amorphous SiO2 with a surface OH density of 4.1 nm⁻², band of the umbrella of CH3 bonded to Si (2 modes per cell) at the reacting site after the step O-H* + SiMe3(NEt2) → O-SiMe2(NEt2)* + CH4, 1.5 nm² per periodic cell; rev-vdW-DF2 (remark: such values missed their lab check in r2SCAN+rVV10; one small patch, and a learned potential made the glass; the product may have lower forms); harmonic vibrational frequency (intensity-weighted average): 1248 1/cm
(-111) facet of monoclinic HfO2 hydroxylated to 2.3 terminal and 2.3 bridging OH sites per nm², band of the bend of OH bonded to two Hf (the lower in wavenumber of 2 such; 2 modes per cell) at the reacting site before the step O-H* + MoOCl4 → O-MoOCl3* + HCl, 1.3 nm² per periodic cell; PBEsol (remark: such values missed their lab check in r2SCAN+rVV10; other bonds also changed, which the equation doesn't show); harmonic vibrational frequency (intensity-weighted average): 1015 1/cm